Calculated properties

the reaction Ir(Me-amd)(CO)2* → Ir(Me-amd)(CO)* + CO* on Ir(111) precovered with 5.6 NH per nm² (1.61 nm² cell, Me-amd: N,N'-dimethylacetamidinate) was studied in harmonic transition-state theory on r²SCAN+rVV10//rev-vdW-DF2 (remark: the same calculation in rev-vdW-DF2 missed its lab check on clean surfaces' barriers; the layer has a lower arrangement that the search missed; the saddle has no imaginary mode on a rigid slab; the layer rearranges into a higher form than its reference, and a lower one may exist; the search may have missed a lower arrangement of the layer; may be too fast, as any rise to the separated fragments isn't counted), where its log10 kf(200 °C) in s⁻¹ equals 8.3, its log10 kf(300 °C) in s⁻¹ equals 9.1, its log10 kf(400 °C) in s⁻¹ equals 9.7 and its log10 of the reactive sticking probability at 300 °C, assuming no blocking by the layer equals 0.0. the reaction Ru(EtCp)(dmpd)* → Ru(CH3C(CH2)CHC(CH2)CH2)(EtCp)* + H* on Ru(10-15) precovered with 1.2 (EtCp) per nm² (1.69 nm² cell, dmpd: 2,4-dimethylpentadienyl) was studied in harmonic transition-state theory on rev-vdW-DF2 (remark: this method missed its lab check on clean surfaces' barriers; may be too fast, as any rise to the separated fragments isn't counted), where its log10 kf(200 °C) in s⁻¹ equals 7.0, its log10 kf(300 °C) in s⁻¹ equals 8.0, its log10 kf(400 °C) in s⁻¹ equals 8.7 and its log10 of the reactive sticking probability at 300 °C, assuming no blocking by the layer equals 0.0.